Computed values

* stannite Cu<sub>2</sub>CdGeSe<sub>4</sub>, neutral antisite Ge on the Cu sublattice (Ge<sub>Cu</sub>), 32-site supercell, all Δμ = 0 relative to the elemental phases: r2SCAN+D3(BJ) (remark: doubtful: it includes the strain energy of another functional's geometry) formation enthalpy 2.15 eV
* Pt<sub>5</sub>Ni<sub>3</sub>Ge<sub>2</sub>Si<sub>6</sub> (space group Pm, monoclinic), neutral vacancy on the Ni sublattice (V<sub>Ni</sub>) (site 2 of 3), 32-site supercell, all Δμ = 0 relative to the elemental phases: PET-OMat-S (machine-learned potential) formation enthalpy 1.45 eV
* KRbSn2O3 (space group R-3m), neutral K-on-Rb antisite, 28-atom cell, from the pure elements: PBEsol+D3 (remark: doubtful: it includes the strain energy of another functional's geometry) formation enthalpy -0.04 eV
* WSSe, neutral W vacancy in a sheet, 36-atom cell, from the pure elements: GGA-PBE (remark: doubtful: it includes the strain energy of another functional's geometry) formation enthalpy 5.82 eV
* In<sub>3</sub>NPAs (space group Imm2, orthorhombic), neutral vacancy on the N sublattice (V<sub>N</sub>), 30-site supercell, all Δμ = 0 relative to the elemental phases: MACE-MPA-0 (machine-learned potential) formation enthalpy 0.24 eV
* Sb<sub>2</sub>S<sub>3</sub> (space group C2/m, monoclinic), neutral antisite S on the Sb sublattice (S<sub>Sb</sub>) (3-fold site), 30-atom simulation cell, Sb-rich chemical potentials: SevenNet-0 (machine-learned potential) (remark: doubtful: it includes the strain energy of another functional's geometry) formation enthalpy 1.70 eV
* WMoC2 (space group Pmm2), neutral C vacancy (next to 4 Mo and 2 W), 32-atom cell, from the pure elements: PW91 (remark: doubtful: it includes the strain energy of another functional's geometry) formation enthalpy 2.29 eV
* MgScAlO4 (space group R3m), neutral Al-on-Sc antisite, 28-atom cell, from the pure elements: GGA-PBEsol formation enthalpy 2.07 eV